Calculated properties

[rSCAN] beta-La (remark: doubtful: it includes the strain energy of another functional's geometry): total energy relative to the hexagonal close-packed (A3) phase = -22.21 meV/atom
[rev-vdW-DF2] Cu in Fd-3m (remark: doubtful: it includes the strain energy of another functional's geometry): total energy relative to the hexagonal close-packed (A3) phase = 160.9 meV/atom